Simulation summary

| Formula | Symmetry | System | Functional | Remark | Result |
|---|---|---|---|---|---|
| (100)-oriented In2Ga2BAs5 surface | I-4m2, No. 119 | 5.9 Å thick layer | optB88-vdW | doubtful | WF 4.77 eV |
| CoAsO4 | Pnc2, No. 30 | Ni_{Co}, sublattice concentration 1/4 | r2SCAN+rVV10 | - | net μ_spin per cell 1 Bohr magnetons; largest local magnetic moment (spin contribution) 1.052 Bohr magnetons |
| (010)-oriented BaAg5Ga2 surface | Immm, No. 71 | 3.8 Å thick layer | HSE06 | - | electronic DOS in a window of about ±0.2 eV centered on the Fermi energy 0.398 states/eV per atom |
| (100)-oriented Rb2RuCl5Br surface | I4mm, No. 107 | 3.5 Å thick layer | r2SCAN | - | total magnetic moment per atom 0.22 μB/atom |
| BaGaAlTe4 | P4/nbm, No. 125 | - | PET-OMat-S (machine-learned potential) | - | E_form -0.85 eV/atom |
| Fe5Sb3As | Imm2 | - | PBEsol | - | total magnetic moment per atom 0.80 μB/atom |
| PbHg3Te4 | P-43m | Bi substituting for Pb, 1 in 4 | r2SCAN+SOC | doubtful: it includes the strain energy of another functional's geometry | substitutional energy 0.68 eV |
| SrZrCu10 | Pmmm, No. 47 | v_{Cu}^× (site 2 of 5), 24 atoms per supercell | HSE06 | - | electronic DOS in a window of about ±0.4 eV centered on the Fermi energy 0.409 states/eV per atom |
| CrGaSe3 | P21/m, No. 11 | free-standing 2D crystal, 2-layer | r2SCAN | - | total magnetic moment per atom 0.60 μB/atom |
| AuAg2 | P-62m, No. 189 | Pd_{Au} (site 1 of 2), sublattice concentration 1/9 | r2SCAN | - | lattice parameter a 8.041 Å; lattice constant c 2.809 Å; mean distance between the dopant and its 11 nearest neighbours 2.828 Å; lattice volume change on a per-atom basis -0.655 % |
| Ti3CrCN3 | R3m, No. 160 | Sn_{Ti} (site 1 of 3), 8.33% Sn doping | WC | - | electronic DOS in a window of about ±0.4 eV centered on the Fermi energy 0.337 states/eV per atom; spin polarisation in the vicinity of the Fermi level -4.85 %; net μ_spin per cell 8.558 Bohr magnetons; largest local magnetic moment (spin contribution) 2.183 Bohr magnetons |
| Hf8AlGa3N4 | R-3m, No. 166 | - | SCAN+rVV10 | - | electronic DOS in a window of about ±0.4 eV centered on the Fermi energy 0.320 states/eV per atom |